DFT results

Y6NiS5 in #12
functional: r2SCAN
CIELAB lightness: 67
redness (a*): 2
CIELAB b*: 15
CIE 1976 a,b chroma: 15

CePd2Ge2 in #139
functional: r2SCAN
CIELAB lightness: 75
redness (a*): 4
CIELAB b*: 16
CIE 1976 a,b chroma: 16

TaRhIrGa in #119
functional: r2SCAN
CIELAB lightness: 77
redness (a*): 0.00
CIELAB b*: -2
CIE 1976 a,b chroma: 2

Sr2ZnGa in #123
functional: r2SCAN
CIELAB lightness: 83
redness (a*): 0.00
CIELAB b*: -3
CIE 1976 a,b chroma: 3

SrCaMg6 in Amm2
functional: r2SCAN
CIELAB lightness: 91
redness (a*): 0.00
CIELAB b*: 4
CIE 1976 a,b chroma: 4

Zr5Ru4Cu in #123
functional: r2SCAN
CIELAB lightness: 77
redness (a*): 1
CIELAB b*: 5
CIE 1976 a,b chroma: 5

LaCu2Si in #166
functional: r2SCAN
CIELAB lightness: 77
redness (a*): -4
CIELAB b*: 9
CIE 1976 a,b chroma: 10

BaPt3As in #63
functional: r2SCAN
CIELAB lightness: 74
redness (a*): 0.00
CIELAB b*: -3
CIE 1976 a,b chroma: 3

Y3InO in C2/c
functional: r2SCAN
CIELAB lightness: 73
redness (a*): 1
CIELAB b*: -2
CIE 1976 a,b chroma: 2

Sc2SnP in Cmcm
functional: r2SCAN
CIELAB lightness: 73
redness (a*): -2
CIELAB b*: 3
CIE 1976 a,b chroma: 3

Pd6CuIn in #123
functional: r2SCAN
CIELAB lightness: 84
redness (a*): -1
CIELAB b*: 5
CIE 1976 a,b chroma: 5

In3Ga2Sn3 in #2
functional: r2SCAN
CIELAB lightness: 93
redness (a*): 0.00
CIELAB b*: 0.00
CIE 1976 a,b chroma: 0.00

Ca3ScZn4 in #123
functional: r2SCAN
CIELAB lightness: 74
redness (a*): 1
CIELAB b*: -3
CIE 1976 a,b chroma: 4

SrAu5Sb2 in #71
functional: r2SCAN
CIELAB lightness: 79
redness (a*): 0.00
CIELAB b*: 6
CIE 1976 a,b chroma: 6

SrPd2InSn in P21/m
functional: r2SCAN
CIELAB lightness: 85
redness (a*): -5
CIELAB b*: 17
CIE 1976 a,b chroma: 17

La8RhAg2 in C2/m
functional: r2SCAN
CIELAB lightness: 83
redness (a*): 0.00
CIELAB b*: 7
CIE 1976 a,b chroma: 7

NiCu4Sn in #59
functional: r2SCAN
CIELAB lightness: 83
redness (a*): 0.00
CIELAB b*: 4
CIE 1976 a,b chroma: 4

Hf3AgC in #63
functional: r2SCAN
CIELAB lightness: 76
redness (a*): -1
CIELAB b*: 15
CIE 1976 a,b chroma: 15

ordered Zr0.5Ti0.5AuGe2 in #99
functional: r2SCAN
CIELAB lightness: 82
redness (a*): -1
CIELAB b*: 4
CIE 1976 a,b chroma: 4

Sc2Ta in #12
functional: r2SCAN
CIELAB lightness: 81
redness (a*): -1
CIELAB b*: 2
CIE 1976 a,b chroma: 3

praseodymium hexaboride in #221
functional: r2SCAN
CIELAB lightness: 41
redness (a*): 15
CIELAB b*: -27
CIE 1976 a,b chroma: 31

SrLa2AlO in #123
functional: r2SCAN+rVV10
CIELAB lightness: 79
redness (a*): 1
CIELAB b*: 4
CIE 1976 a,b chroma: 4

Ta2RhSe6 in C2/m
functional: r2SCAN+rVV10
CIELAB lightness: 66
redness (a*): -2
CIELAB b*: -5
CIE 1976 a,b chroma: 5

YFe4Ga in #216
functional: r2SCAN
CIELAB lightness: 79
redness (a*): -4
CIELAB b*: 4
CIE 1976 a,b chroma: 6

SrPd2GaSb in #129
functional: r2SCAN
CIELAB lightness: 80
redness (a*): 0.00
CIELAB b*: 13
CIE 1976 a,b chroma: 13

Nb2Zn in P42/mnm
functional: r2SCAN
CIELAB lightness: 83
redness (a*): 1
CIELAB b*: 6
CIE 1976 a,b chroma: 6

Sn3SbTe2 in #71
functional: r2SCAN+rVV10
CIELAB lightness: 89
redness (a*): 1
CIELAB b*: -2
CIE 1976 a,b chroma: 3

Ba2NiP2 in #12
functional: r2SCAN+rVV10
CIELAB lightness: 65
redness (a*): -1
CIELAB b*: 4
CIE 1976 a,b chroma: 4

Hf5O2N5 in #12
functional: r2SCAN
CIELAB lightness: 52
redness (a*): 3
CIELAB b*: -3
CIE 1976 a,b chroma: 4

LaIrGa in Pnma
functional: r2SCAN
CIELAB lightness: 78
redness (a*): -2
CIELAB b*: 3
CIE 1976 a,b chroma: 4

Lu3Rh9Sn3Si2 in #189
functional: r2SCAN
CIELAB lightness: 78
redness (a*): -1
CIELAB b*: 5
CIE 1976 a,b chroma: 5

HgGaBr in P3m1
functional: r2SCAN+rVV10
CIELAB lightness: 70
redness (a*): -2
CIELAB b*: -4
CIE 1976 a,b chroma: 4